- rhombohedral Ca-Mg-Cu compound Ca2Mg2Cu [#166], (11-20) facet, 7.8-Å-thick slab: DFT (PBEsol) work function φ 3.35 eV